SiHBr adsorbed on the Mo(321) surface was studied in rev-vdW-DF2 (remark: some starts fell apart, so it may be short-lived), where its nearest surface Mo distance from adsorbate Si equals 2.43 angstrom, its nearest surface Mo distance from adsorbate H equals 1.94 angstrom, its nearest surface Mo distance from adsorbate Br equals 2.78 angstrom, its Si-H bond length of the adsorbed species equals 1.66 angstrom and its Si-Br bond length of the adsorbed species equals 2.44 angstrom.